Task: estimate the ωB97M-V//ωB97X-D3(BJ) result for the product complex for the gas-phase ligand-exchange reaction HfH(CH3O)3 + SiH4 → HfH2(CH3O)2 + SiH3OCH3 (S = 0) (remark: not checked against measurements).
Answer: enthalpy at 298 K relative to the separated reactants 33.7 kJ/mol

Q: What does RPBE give for a regular Si-O bond near the interface of SiO2 on relaxed Si0.25Ge0.75(001) (0.4 Å into the Si0.25Ge0.75 from interface 1, total charge 0, reaction: Si-O + H2 → Si-H + H-O) (remark: one path at one site in one model; not checked against measurements)?
A: The forward barrier is 2.02 eV.

Q: What does ωB97X-D3(BJ) give for a reaction intermediate along the gas-phase insertion pathway from TiF4 and GeH2 to Ti(GeH2F)F3 (singlet, containing both reactant and product bonds, off the reaction pathway)?
A: The entropy at 298 K and 1 bar relative to the separated reactants is -146.5 J/(mol K), the Ti-H distance (additional bond between the two reactants) is 2.08 Å and the total Hirshfeld charge on the first reactant's atoms is -0.18 e.

Task: estimate the PBEsol on HSE06 geometries result for the H interstitial neighboring Mg at the Al position (H_i–Mg_Al) in AlN (aluminum nitride) (charge -1, spin 1/2, about Cs symmetry, nucleus: Al with 4 N at 1.84 to 1.91 Å, 3.9 Å from the atom with the most spin, mean of 2 alike) (remark: this charge is never the stable one).
Answer: quadrupole coupling eQVzz/h of ²⁷Al -3.63 MHz and net spin on the atom (in its Voronoi cell) 0.017 electrons

Task: estimate the r2SCAN+rVV10//rev-vdW-DF2 result for CF3C(O)2CHC(CF3)O* → CF3C(O)2CC(CF3)O* + H* on Ir(100) (remark: not checked against measurements).
Answer: reaction energy (each species adsorbed separately) -0.34 eV

Q: What does PBEsol on r2SCAN geometries give for an Rh atom dissolved interstitially in amorphous HfAl2O5 (charge state -1, EF at midgap, averaged over the lowest-energy site of each cell) (remark: not checked against measurements; a learned potential made the glass; the glass settled further in some cells)?
A: The solution energy (against bulk Rh) is 3.44 eV and the solution energy (against a free Rh atom) is -3.23 eV.

Q: What does r2SCAN on HSE06 geometries give for C on Al's site next to Si on Al's site in alpha-Al2O3 (R-3c) (charge +1, spin 1/2, about C3 symmetry, nucleus: C with 3 O at 1.39 Å, part of the defect and with the most spin) (remark: in a test radical the isotropic part was over 25% off the all-electron value)?
A: The isotropic ¹³C hyperfine coupling a is 439 MHz and the axial ¹³C hyperfine coupling b (A∥ = a + 2b) is 83.9 MHz.

Q: What does harmonic transition-state theory on rev-vdW-DF2 give for the reaction AlH3(N(CH3)3)* → AlH2(N(CH3)3)* + H* on Al/Ir-terminated IrAl(110) precovered with 2.9 CH2CHCH2 per nm² (cell cross-section 1.02 nm^2) (remark: this method missed its lab check on clean surfaces' barriers; only an estimate, as no saddle converged; may be too fast, as any rise to the separated fragments isn't counted)?
A: The log10 of the reaction probability per collision from the gas (300 °C, if the layer doesn't block it) is 0.0.

Q: What does r2SCAN give for Zn interstitial near the amorphous HfO2/amorphous InGaZn4O7 interface (7.1 Å into the amorphous InGaZn4O7 from interface 2, bonded to 4 O + 1 Zn at charge +2) (remark: one site in one model; shallow levels aren't counted)?
A: The stable charge across the gap of amorphous InGaZn4O7 is 2 e.

Task: estimate the rev-vdW-DF2 result for the TiSi2(131) surface step SiH3OCH(CH3)2(ad) → SiH2OCH(CH3)2(ad) + H(ad) (Strukturbericht C54, Si/Ti-terminated, cell edges a < b < c) (remark: not checked against measurements).
Answer: reaction energy (each species adsorbed separately) -0.53 eV

Q: What does HSE06 give for an O atom (bonded to 1 Si at 1.71 Å and 2 Hf at 2.11 to 2.17 Å; 3.4 Å from the defect's centre; at the interface) at interstitial H (charge +1; 1.5 Å into the amorphous SiO2 from the interface) in a stack of monoclinic HfO2(001) on amorphous SiO2 (remark: one small model of the interface)?
A: The intrinsic-atomic-orbital (IAO) charge of O (ground state) is -0.83 e.

Q: What does r2SCAN give for Al on Si's site next to interstitial K in alpha-quartz SiO2 (P3221) (charge 0)?
A: The Bader charge of O (one atom 3.6 Å from the defect's centre) is -1.62 e, the Bader charge of O (one atom 3.7 Å from the defect's centre) is -1.62 e, the Bader charge of O (one atom 3.8 Å from the defect's centre) is -1.63 e, the Bader charge of Si (one atom 4.0 Å from the defect's centre) is 3.22 e and the Bader charge of Si (one atom 4.3 Å from the defect's centre) is 3.23 e.

Q: What does HSE06 on r2SCAN geometries give for Ag diffusion by exchange with a vacancy in HfC (hafnium carbide) (Fm-3m, no. 225) (on the Hf sublattice, in a pair with one Hf vacancy) (remark: not checked against measurements; an upper bound; a lower path may be missing; a hybrid on so coarse a k-mesh is unreliable in a metal; activation energies built on it missed their lab check)?
A: The migration barrier (in all three dimensions) is 7.28 eV.

Task: estimate the rev-vdW-DF2//r2SCAN+rVV10 result for RuCp2 adsorbed on fluorinated monoclinic ZrO2(001), with 7.5 bridging F per nm² (molecular adsorption, coverage 0.93 nm⁻²) (remark: not checked against measurements).
Answer: adsorption energy (negative if bound) -0.57 eV

Q: What does PBEsol on HSE06 geometries give for In at the Hf position neighboring F at the O position (In_Hf–F_O) in baddeleyite-type hafnia (charge -1, spin 1/2, on the O site with 3 Hf at a mean 2.08 Å, about C1 symmetry, nucleus: O with 2 Hf at 2.01 to 2.02 Å and 1 In at 2.29 Å, 2.29 Å from the atom with the most spin) (remark: this charge is never the stable one)?
A: The isotropic ¹⁷O hyperfine coupling a is -33.4 MHz, the axial ¹⁷O hyperfine coupling b (A∥ = a + 2b) is -4.66 MHz, the quadrupole coupling eQVzz/h of ¹⁷O is 0.85 MHz and the net spin on the atom (in its Voronoi cell) is 0.041 electrons.

Q: What does CCSD(T)//ωB97X-D3(BJ) give for gaseous MoCl4Br (name: bromotetrachloromolybdenum) (remark: not checked against measurements; a large triples correction)?
A: The vertical ionization energy is 9.06 eV.